DFT results

Compound	System	Functional	Remark	Result
Mn diffusion along the coincidence interface of Cu(111) with bcc Ta(110)	commensurate 14:10 supercell, rotated 10.2°, with Ta strained 3.1%/-2.7%	RPBE	the same calculation in r2SCAN missed its lab check; an idealized interface	substitutional manganese energy relative to the most stable manganese state there 0.00 eV; energy of the Mn–vacancy complex on Cu sites above the most stable Mn configuration there 0.54 eV; energy of interstitial or interstitialcy Mn above the most favourable Mn configuration there 1.19 eV
intragranular diffusion of Mn in bulk Ru	-	r2SCAN meta-GGA	this method missed its lab check	substitutional manganese energy relative to the most stable manganese state there 0.00 eV; energy of the Mn–vacancy complex on Ru sites above the most stable Mn configuration there 2.76 eV